{"compound": "In2Au4ScLa", "space_group": "R-3m, No. 166", "method": "r²SCAN", "density of states within about 0.4 eV of the Fermi level [states/eV per atom]": 0.432}
{"compound": "RhFeNb6", "space_group": "Pm-3, No. 200", "system": "Ag(Rh) center, 1 in 4", "method": "mBEEF", "remark": "doubtful: the average over energy may be far from the value at the Fermi level itself, and can even change the other way", "density of states within about 0.4 eV of the Fermi level [states/eV per atom]": 0.818}
{"compound": "Sn3TiS7Te", "space_group": "P3m1, No. 156", "system": "Cl(S) center (site 2 of 7), 1 in 21", "method": "PBEsol", "density of states within about 0.4 eV of the Fermi level [states/eV per atom]": 0.386}
{"compound": "Ta3WCu4Al4", "space_group": "Cm", "system": "Hf substituting for Ta (next to 7 Al, 5 Cu, 1 Ta and 3 W), 1 in 9", "method": "r²SCAN", "density of states within about 0.4 eV of the Fermi level [states/eV per atom]": 0.420}
{"compound": "GaIrCa2O6", "space_group": "C2/m, No. 12", "system": "Ge(Ga) center, 1 in 4", "method": "r²SCAN", "density of states within about 0.4 eV of the Fermi level [states/eV per atom]": 0.304, "spin polarisation near the Fermi level [%]": -72.77, "net spin moment of the cell [μB]": 6.996, "largest spin moment on one atom [μB]": 0.848}
{"compound": "Heusler SnCo2Mn", "observed": "ordered moment 3.6 μB (L2_1, for Mn)", "method": "AM05", "density of states within about 0.4 eV of the Fermi level [states/eV per atom]": 0.473, "spin polarisation near the Fermi level [%]": 38.32, "largest spin moment on one atom [μB]": 3.126}
{"compound": "AlAgBaH6", "space_group": "F-43m, No. 216", "system": "Zn(Al) center, 1 in 4", "method": "PBEsol", "density of states within about 0.4 eV of the Fermi level [states/eV per atom]": 0.102}
{"compound": "Y4Mg5Sr", "space_group": "P4/mmm, No. 123", "method": "r²SCAN", "density of states within about 0.4 eV of the Fermi level [states/eV per atom]": 0.937}